Simulation summary

When monoclinic PtPdCu₂ in C2/m, No. 12 is calculated with PBE, the separation of the closest pair of atoms is 2.661 Å.